First-principles data

Task: estimate the r²SCAN result for a Ga atom (bonded to 5 O; to 4 O without the defect; 2.74 Å from the defect) at interstitial H (charge -1; as a hydroxyl; nearest metals Zn at 2.6 Å, In at 2.7 Å, Ga at 2.7 Å, Zn at 2.8 Å and Ga at 2.9 Å) in a-InGaZnO$_4$ at a low density of 4.75 g/cm³ (remark: such values missed their lab check; a learned potential made the glass; metals trap two of the electrons, and in HSE06 such forms are almost never as stable as charge +1; includes a lasting rearrangement of the glass).
Answer: C_Q(⁷¹Ga) -18.2 MHz and quadrupolar asymmetry parameter η$_Q$ 0.20